Simulation summary

| Compound | Case | Theory | Remark | log10 of the rate in s⁻¹ at which a free site reacts over the barrier with the gas at 1 Torr, 25 °C | log10 of the rate in s⁻¹ at which a free site reacts over the barrier with the gas at 1 Torr, 250 °C | log10 of the rate in s⁻¹ at which a free site reacts over the barrier with the gas at 1 Torr, 600 °C |
|---|---|---|---|---|---|---|
| Si0.5Ge0.5(100)-(2×1), with one Cl on each dimer atom | etch step H(g) → H (on its neighbour Si), with the surface's Si-Si parted (the first reaction of H• near the Si-Si back bond of (*Ge)(*GeCl)(*Si)SiCl), 1.22 nm² cell | transition-state theory on HSE06-D3(BJ)//r²SCAN+rVV10 with a ωB97M-V cluster correction | r2SCAN+rVV10 missed its lab check on barriers; a lower path may exist; another bond may react more easily; one random arrangement of the alloy; semilocal DFT tends to lower or remove radicals' barriers; the saddle may be that of another motion | 3.8 | 4.4 | 4.8 |